Compound; Space group; Case; Method; Remark; E_vac − E_CBM [eV]
trigonal YAgS₂ (yttrium silver sulfide); P3m1; (112̄0) face, 4.0 Å film; DFT (PBEsol); -; 3.33
tetragonal ordered Sr₀.₈Ca₀.₂S(1 0 0) surface; I4/mmm; 6.3 Å film; DFT (r2SCAN); -; 2.18
trigonal ordered GaP₀.₅Sb₀.₅(112̄0) surface; P3m1; 4.1 Å film; r2SCAN+rVV10; -; 3.78
ScAgSe2; P-3m1; (10-10) surface, 10.0 Å film; hybrid DFT (HSE06); -; 4.20
monoclinic Fe₂Nb₂O₇ (iron niobium oxide); C2/m; (1 1 0) face, 10.0 Å film; r2SCAN+rVV10; -; 4.20
rhombohedral SbSeCl; R3̄m; 2D sheet, 2 layers; HSE12+SOC; -; 4.36
ordered InP₀.₅Sb₀.₅; -; (110)-oriented film, about 9 Å thick, with As for the outermost P; TM; -; 3.86
monoclinic TiPtSe₄ (titanium platinum selenide); C2/m; 2D sheet, 1 layer; HSE06+D3; -; 4.57
monoclinic potassium hexafluoroarsenate(0 1 0) surface; C2/m; 11.5 Å film; r2SCAN+D4+SOC; -; 3.23
Sr3As2; Immm; (010) surface, 8.9 Å film; TM; -; 2.91
orthorhombic Sr₂FeO₃ (strontium iron oxide); Immm; (0 1 0) face, 7.6 Å film; HISS; -; 1.18
hexagonal Ca₃STe₂(101̄0) surface; P6₃/mmc; 11.0 Å film; DFT (r2SCAN); doubtful: the cells may differ in a second way, such as a distortion that only some of them made, so their differences needn't come from the stated change; 3.49
InSnI3; C2/m; (110) surface, 8.6 Å film; hybrid DFT (HSE06); -; 3.26
BaCa2P2; P-3m1; (10-11) surface, 3.6 Å film; hybrid DFT (HSE06); -; 1.69
rhombohedral lead metastannate(112̄0) surface; R3̄; 8.2 Å film; DFT (PBEsol); -; 3.77
orthorhombic InGaSe₃ (indium gallium selenide); Cmc2₁; 2D sheet, 2 layers; r2SCAN+rVV10; -; 4.81
wolframite-type MgWO4; P2/c; (001) surface, 7.4 Å film; LAK; -; 4.07
tetragonal Mg₂ZnN₂ (magnesium zinc nitride); I4/mmm; (1 1 0) face, 11.1 Å film; hybrid DFT (HSE06); -; 3.05
LiNbO3-type LiUO₃(112̄0) surface; -; 10.8 Å film; hybrid DFT (HSE06); -; 2.78
Na₃Sr₃Sb₂Bi; -; (101̄0)-oriented film, about 14 Å thick (on the ordered crystal's own axes); DFT (r2SCAN); -; 2.10
triclinic NiV₂F₁₂ (nickel vanadium fluoride); P1̄; 2D sheet, 1 layer; HISS; -; 6.75
Rb₂AuCuTe₂ (rubidium gold copper telluride); -; (100)-oriented film, about 8 Å thick (on the ordered crystal's own axes), with K for the outermost Rb; DFT (r2SCAN); -; 2.16
orthorhombic ordered Hf₀.₂₅Zr₀.₅Ti₀.₂₅O₂(1 0 0) surface; Imm2; 10.1 Å film; DFT (r2SCAN); doubtful: a label or description may not fit the structure that was computed; 5.06
Ti3Pt2NiSi3; Imm2; (100) surface, 8.1 Å film; HISS; -; 4.01